First-principles data

1. AlNbNiTa (F-43m): RPA@r2SCAN ΔH<sub>f</sub> 0.1 eV atom⁻¹
2. Sn2TaZrO6 (R3m): GGA-PBEsol ΔH<sub>f</sub> -2.3 eV atom⁻¹
3. BiSb<sub>2</sub>Sc<sub>3</sub> (P6<sub>3</sub>/mmc): r2SCAN meta-GGA ΔH<sub>f</sub> -1.0 eV atom⁻¹
4. RuRhNiAg (Cmm2): DFT-LDA (remark: doubtful: it includes the strain energy of another functional's geometry) ΔH<sub>f</sub> 0.4 eV atom⁻¹
5. Hf3AlN2 (Immm): r2SCAN meta-GGA ΔH<sub>f</sub> -1.0 eV atom⁻¹
6. Al<sub>4</sub>BrClI<sub>2</sub>S<sub>4</sub> (P1): rev-vdW-DF2 ΔH<sub>f</sub> -1.2 eV atom⁻¹
7. Cu<sub>2</sub>Ga<sub>3</sub>Ti<sub>3</sub> (P-62m): rev-vdW-DF2 (remark: doubtful: it includes the strain energy of another functional's geometry) ΔH<sub>f</sub> -0.3 eV atom⁻¹
8. AlGa<sub>3</sub>Mg<sub>2</sub>Pt<sub>4</sub> (C2/c): BEEF-vdW (remark: doubtful: it includes the strain energy of another functional's geometry) ΔH<sub>f</sub> -0.7 eV atom⁻¹
9. Rh<sub>2</sub>W (I4/mmm): TM ΔH<sub>f</sub> -0.1 eV atom⁻¹
10. HNaSeZn (R-3m): PBEsol+D3(BJ) ΔH<sub>f</sub> -0.6 eV atom⁻¹
11. AuTaNbSb3 (I212121): r2SCAN-L (remark: doubtful: it includes the strain energy of another functional's geometry) ΔH<sub>f</sub> -0.1 eV atom⁻¹
12. S<sub>8</sub>Ta<sub>2</sub>VW (Imm2): DFT-LDA ΔH<sub>f</sub> -1.3 eV atom⁻¹
13. B<sub>4</sub>GaN<sub>3</sub>P<sub>2</sub> (R3m): r2SCAN meta-GGA ΔH<sub>f</sub> -0.4 eV atom⁻¹
14. AlInPSb (Pm): MACE-MPA-0 (machine-learned potential) ΔH<sub>f</sub> -0.2 eV atom⁻¹
15. OTi<sub>6</sub> (P-31m): DFT-LDA (remark: doubtful: it includes the strain energy of another functional's geometry) ΔH<sub>f</sub> -1.0 eV atom⁻¹
16. Al<sub>4</sub>MgPt<sub>5</sub> (P4/mmm): GGA-PBEsol ΔH<sub>f</sub> -0.9 eV atom⁻¹